compound, symmetry, method, atomic volume [A^3/atom]
ordered Ga0.25Al0.75Sb0.25As0.75, P3m1, DFT (PBEsol), 24